Formula  System  Functional  Remark  Binding energy (positive if bound) relative to interstitial H 2.8 Å into the amorphous SiO2 (Fermi level at mid-gap of orthorhombic Hf0.5Zr0.5O2) [eV]
V_O–H complex near the o-Hf0.5Zr0.5O2(100)/a-SiO2 interface  1.9 Å into the amorphous SiO2 from interface 1  DFT (r2SCAN)  one site in one model; the passivant doesn't stay bonded at the defect; not checked against measurements  0.98